| compound | symmetry | system | theory | remark | result |
|---|---|---|---|---|---|
| ordered InAs<sub>0.125</sub>P<sub>0.25</sub>Sb<sub>0.625</sub> | Cm, no. 8 | - | PET-MAD-S 1.6+D3(BJ) (machine-learned potential) | - | longitudinal speed of sound in a polycrystal 3.790 km/s; transverse speed of sound in a polycrystal 1.993 km/s; elastic Debye temperature 210.9 K |
| VW<sub>4</sub>Si<sub>10</sub>(010) | Fmmm, no. 69 | d<sub>slab</sub> = 7.8 Å | HSE06 | - | density of states within about 0.2 eV of the Fermi level 0.460 states/eV per atom |
| Ti2TeSe6 | C2/m | sheet, 1 layer | r²SCAN+D3(BJ) | - | ionization potential 5.56 eV |
| Sc<sub>3</sub>P | Pnma, no. 62 | Hf<sub>Sc</sub> center (3-fold site), 1 out of 24 | r²SCAN-L | doubtful: it includes the strain energy of another functional's geometry | substitution energy 0.27 eV |
| AgSn2Se3 | Immm | - | r2SCAN | - | density of states within about 0.2 eV of the Fermi level 0.336 states/eV per atom |
| Y<sub>6</sub>N<sub>5</sub>F(010) | C2/m, no. 12 | d<sub>slab</sub> = 5.2 Å | r²SCAN+SOC | - | work function 2.72 eV |
| RaB2SnO6 | R-3 | neutral B interstitial, 40-atom cell | HLE16 | - | computed widest gap near the Fermi level 2.509 eV |
| BaSn<sub>2</sub>O<sub>3</sub> | Pca2<sub>1</sub>, no. 29 | neutral V<sub>Sn</sub> center (site 2 of 2), periodic cell with 24 atoms | PBEsol | - | mean outward shift of the defect site's first shell of neighbours 0.310 Å; largest shift of a host atom 0.844 Å |
| Hf2TiTe6 | P-3m1 | Se substituting for Te (site 1 of 3), 1 in 24 | r2SCAN | doubtful: it includes the strain energy of another functional's geometry | substitution energy -0.83 eV |
| Zr3TiAs4 | P3m1 | neutral As vacancy (site 2 of 4), 32-atom cell, from the pure elements | r²SCAN+D3(BJ) | - | formation energy 4.29 eV |
| ordered W<sub>0.6</sub>Mo<sub>0.4</sub>(010) | Fmmm, no. 69 | d<sub>slab</sub> = 8.9 Å | r²SCAN+rVV10 | - | work function 4.91 eV |
| LaPtGeSi(110) | P2<sub>1</sub>/m, no. 11 | d<sub>slab</sub> = 9.0 Å | PET-OMat-S (machine-learned potential) | - | surface energy 1.17 J/m2 |